Computed values

β-tridymite O2Si (P63/mmc, hexagonal), ε = -3% along [1-100], all other strain components zero | LDA | strain energy: 10.88 meV/atom | uniaxial stress (tension positive): -6.943 GPa
BaNb3O9Sr2 (P4/mmm, tetragonal) | PBE (remark: doubtful: it includes the strain energy of another functional's geometry) | E_form: -2.80 eV per atom
BiHgO2 (C2/m, monoclinic) | PBE+D3 (remark: doubtful: it includes the strain energy of another functional's geometry) | E_form: -0.82 eV per atom
Ge6Ni7Ti4 (Im-3m, cubic) | PBEsol | calculated density: 7.776 g/cm^3 | average nearest-neighbor distance: 2.454 Å | lattice constant a: 7.625 Å | d_avg (Ni site to first-shell neighbours): 2.386 Å